With r2SCAN meta-GGA, we obtain for a (10-12) slab of C14 MgCo2 a surface energy of 1.81 J/m². Calculations on MgTaOs2 (Fm-3m) with r2SCAN meta-GGA yield a highest vibration at Γ, without the longitudinal shift of 345 cm⁻¹, a lowest optical vibration of 137 cm⁻¹ and a root-mean-square frequency of the vibrations of 200 cm⁻¹.